{"compound": "Sr2AgMg", "space_group": "P2_1/m, monoclinic", "method": "r²SCAN", "average volume per atom [Å3/atom]": 35.6}